Simulation summary

PET-OMAD-S (machine-learned potential) run on CsRbTeSe (P3m1, trigonal) finished: cell volume per atom = 43 Å3/atom